Simulation summary

Crystal, Symmetry, System, Method, Remark, Result
"hydroxylated hexagonal La2O3(0001), with 10.0 OH per nm²", -, "surface O atom (bonded to H and 3 La, and to Hf of the adsorbate; donating an H bond to N; 0.2 Å below the adsorbate-free surface's top heavy atom) beside the adsorbed product of the step O-Hf(NEtMe)3* + H2O → O-Hf(NEtMe)2(OH)* + HNEtMe (earlier: Hf(NEtMe)4 binds at O-H and loses NEtMe as HNEtMe), coverage 0.83 per nm²", PBEsol ΔSCF on r2SCAN+rVV10 geometries, "its lab check passed, but had no case like this; one of several forms of this termination; the surface is metastable, as it has a lower form; the substrate's O line converged slowly; the product may have lower forms; a little less sure, as it converged slowly", O 1s relative binding energy (substrate line set to zero) 1.57 eV
orthorhombic lead zirconate, -, "substitutional lithium impurity at the lead site (Li_{Pb}), site 4g, CN = 4 (O), d_avg = 2.50 Å", DFT-r2SCAN, -, nearest-neighbor Li-O distance (charge state +1) 1.97 Å; magnitude of the Li displacement from its lattice site for defect charge +1 0.73 Å; nearest-neighbor Li-O distance (charge state -1) 1.96 Å; magnitude of the Li displacement from its lattice site for defect charge -1 0.79 Å
"HfO2(-111) (monoclinic, hydroxylated, 2.3 terminal OH nm⁻² + 2.3 bridging OH nm⁻²)", -, "Si atom (in C3H9Si; bonded to 3 C, and to O of the surface) of reacted SiMe3F (split into C3H9Si (on O) and F (on Hf)), θ = 0.76 nm⁻²", r2SCAN ΔSCF on r2SCAN+rVV10 geometries, not checked against measurements; other products may be lower, core-level Si 2p3/2 binding-energy shift (relative to Si bonded to F and 3 C in gaseous SiMe3F) -0.59 eV; initial-state part of the Si 2p3/2 shift (relative to Si bonded to F and 3 C in gaseous SiMe3F) 0.64 eV; final-state (screening) part of the Si 2p3/2 shift (relative to Si bonded to F and 3 C in gaseous SiMe3F) -1.23 eV
"near-interface Ge dangling bond (back bonds: 2 Ge, 1 O) in GeO2 on Ge(001)", -, "0.9 Å into the Ge from interface 1, total charge 0, reaction: Ge• + HF → Ge-F + H", r2SCAN+rVV10, one path at one site in one model; an end point may not be fully relaxed; not checked against measurements, ΔE_rxn (separated reactants → separated products) 1.21 eV
"amorphous Si2N2O with 1.7 NH2, 3.4 OH and 3.4 NH per nm²", -, "etch step (*NH)2(*O)SiF + HF(g) → (*NH)(*O)SiF2 + *NH2 (HF breaking the Si-N back bond, with a neighbouring group of the surface as the proton's relay), at a site where one Si atom starts bonded to F at 1.59, O at 1.64, N at 1.69, N at 1.71 Å, 1.18 nm² cell", ωB97M-V//r2SCAN+rVV10, "r2SCAN+rVV10 missed its lab check on barriers; its edge-sharing tetrahedra may be unusually reactive; one patch of a glass that a learned potential made; one site of one small amorphous model; the surface is metastable, as it has a lower form", "Ea from the adsorbed state 1.30 eV; transition state energy with respect to the separated reactants 0.50 eV; reverse barrier 1.79 eV; effective activation energy Ea,eff (largest uphill climb from any state to a later one) 1.30 eV"
titanium disilicide, Cmcm, "V_Si–Cl complex, energetically preferred Si site, Cl adjacent to 4 Ti and 8 Si, includes forming the vacancy, chlorine uptake from HCl giving off H2, removed atom going to pure silicon", DFT-r2SCAN, not checked against measurements, dissolution energy neglecting zero-point vibrations 3.23 eV; zero-point-corrected energy of solution ΔE_sol 3.22 eV
amorphous In-Ga-Zn-O (In:Ga:Zn = 2:1:3), -, "O atom (bonded to 2 In and 2 Zn; 3.61 Å from the defect) at interstitial H (charge -1; as a hydroxyl; nearest metals Zn at 2.3 Å, In at 2.5 Å, Zn at 2.6 Å, In at 2.8 Å and In at 2.8 Å)", DFT-r2SCAN, "not checked against measurements; a learned potential made the glass; it may ionize in a larger cell; metals trap two of the electrons, and in HSE06 such forms are almost never as stable as charge +1; without the cell's charged background, about 0.2 eV higher per unit of positive charge; with the core hole its sign may differ", "initial-state oxygen 1s core-electron binding energy minus its mean value in the film without defects -0.05 eV; O 1s binding energy shift in the initial-state approximation, relative to the same atom without the defect 0.29 eV"
Ni2Al3, P-3m1, "Ga in solid solution, rich limits from the elemental reference phases or the onset of spontaneous vacancy formation, neglecting secondary compound phases", PBEsol on r2SCAN geometries, the same calculation in r2SCAN missed its lab check; this route is in doubt, "equilibrium Ea for Ni-vacancy-assisted diffusion from the ground-state site, Ni-rich 6.97 eV; activation energy for Al-vacancy-mediated diffusion at equilibrium under Ni-rich conditions, referenced to the most stable site 2.67 eV; activation energy for Ni-vacancy-mediated diffusion at equilibrium under Al-rich conditions, referenced to the most stable site 3.06 eV; equilibrium Ea for Al-vacancy-assisted diffusion from the ground-state site, Al-rich 3.94 eV"
non-crystalline CaMgSi2O6, -, "reaction Ca-O + NH3 → Ca-NH2 + H-O of one molecule with one Ca-O bond, at one 2.44 Å bond picked as typical, with the attacked Ca bonded to 5 O, and the leaving O to 1 Si, 1 Mg and 2 Ca at angles of 90°, 95° and 123° to the bond, with the molecule beside it, before it reacts", r2SCAN+rVV10, a learned potential made the glass, Ca···O separation of the attacked centre and the leaving atom 2.43 Å; interatomic distance from the attacked Ca center to the N of the reacting molecule 2.38 Å; distance d(N–H) between the molecule's N and the H being transferred 1.02 Å; distance d(O–H) between the leaving and transferred atoms 3.88 Å
clean (110) surface of molybdenum, -, "C atom (bonded to 3 H and C; C-C 1.51 Å; one of 3 alike) of intact adsorbed Hf(OEt)4, θ = 0.65 nm⁻²", r2SCAN on r2SCAN+rVV10 geometries, -, ground-state QTAIM charge of C 0.01 e; range of initial-state C 1s core-level shifts among like atoms (max − min) 0.22 eV
Al(CH3CH(CH2)CH3)3 adsorbed on Al-terminated RuAl(100) precovered with 1.9 (EtCp) per nm², -, surface cell area 1.61 nm², rev-vdW-DF2, this method missed its lab check on clean surfaces; the layer rearranges into a lower form than its reference, "adsorption energy, with more negative values meaning stronger binding -0.94 eV"
B diffusion along the coincidence interface of Rh(111) with N-terminated WC-type TaN(0001), -, "matched at 16:13 surface cells, rotated by 13.9°, TaN strained by 1.5% and 1.5%", DFT-PBEsol, the same calculation in r2SCAN missed its lab check; an idealized interface, "activation energy for diffusion along [-101] (including any defect formation energy) 1.75 eV; activation energy for diffusion along [1-21] (including any defect formation energy) 1.75 eV; activation energy in the easiest direction minus the bulk value -0.56 eV; effective boundary activation energy with segregation, Qgb + E_seg, minus the bulk activation energy (lowest-Q direction) -0.84 eV"